{"formula": "h-Fe3O4", "sg": "Cmcm", "xc": "DFT-r2SCAN", "D_calc [g/cm^3]": 5.72, "signed distance to the hull of all other phases (positive above) [meV/atom]": 111, "cohesion energy [eV/atom]": 5.15, "density of states at the Fermi energy [per eV per atom]": 0.24, "experiment": "Fe3O4 (cubic, Fd-3m): cohesive energy = 4.97 eV per atom (atomization enthalpy at 298 K, thermochemical cycle); Fe3O4 (magnetite, Fd-3m): density = 5.2 g/cm³ (synthetic)"}
{"formula": "orthorhombic perovskite CaTaO2N", "xc": "DFT-PBE", "D_calc [g/cm^3]": 7.13, "signed distance to the hull of all other phases (positive above) [meV/atom]": 62, "cohesion energy [eV/atom]": 6.66}